Computed values

Compound; Symmetry; Method; Calculated Eg [eV]
TlCu3O2; P2, #3; HSE06; 1.03